Simulation summary

formula	symmetry	functional	remark	result
tetragonal Sr3Sc2Cu2O5Se2	I4/mmm	DFT (PBEsol)	-	elastic constant C13 59.18 GPa; elastic constant C33 116.5 GPa; elastic constant C44 21.19 GPa; Poisson's ratio (Hill average) 0.335; longitudinal speed of sound in a polycrystal 5.138 km/s; transverse speed of sound in a polycrystal 2.558 km/s
tetragonal VGaRu2	P4/mmm	HSE12s	-	elastic constant C13 177.6 GPa; elastic constant C33 484.9 GPa; elastic constant C44 151.7 GPa; Poisson's ratio (Hill average) 0.273; longitudinal speed of sound in a polycrystal 6.805 km/s; transverse speed of sound in a polycrystal 3.803 km/s
rhombohedral BaCaS2O8	R-3	DFT (PBEsol)	-	elastic constant C13 37.15 GPa; elastic constant C33 61.53 GPa; elastic constant C44 37.72 GPa; Poisson's ratio (Hill average) 0.278; longitudinal speed of sound in a polycrystal 4.801 km/s; transverse speed of sound in a polycrystal 2.663 km/s
tetragonal Ba2Ag	I4/mmm	hybrid DFT (HSE06)	-	elastic constant C13 7.01 GPa; elastic constant C33 27.03 GPa; elastic constant C44 8.84 GPa; Poisson's ratio (Hill average) 0.229; longitudinal speed of sound in a polycrystal 2.414 km/s; transverse speed of sound in a polycrystal 1.432 km/s
trigonal SrGaP	P3m1	BEEF-vdW	-	elastic constant C13 26.09 GPa; elastic constant C33 57.77 GPa; elastic constant C44 32.85 GPa; Poisson's ratio (Hill average) 0.235; longitudinal speed of sound in a polycrystal 4.237 km/s; transverse speed of sound in a polycrystal 2.493 km/s
rhombohedral Al5As3Sb2	R3m	DFT (PBEsol)	-	elastic constant C13 33.73 GPa; elastic constant C33 124.3 GPa; elastic constant C44 30.03 GPa; Poisson's ratio (Hill average) 0.269; Vickers hardness (empirical estimate) 5.168 GPa; longitudinal speed of sound in a polycrystal 5.231 km/s
CdCo2O3	P3m1	DFT (PBEsol)	not the ground state	elastic constant C13 98.83 GPa; elastic constant C33 203.1 GPa; elastic constant C44 6.87 GPa; largest spin moment on one atom 2.369 μB; Poisson's ratio (Hill average) 0.446; longitudinal speed of sound in a polycrystal 4.884 km/s
NbRuRhAl	I-4m2	hybrid DFT (HSE06)	-	elastic constant C13 185.2 GPa; elastic constant C33 361.2 GPa; elastic constant C44 116.2 GPa; Poisson's ratio (Hill average) 0.302; longitudinal speed of sound in a polycrystal 6.514 km/s; transverse speed of sound in a polycrystal 3.470 km/s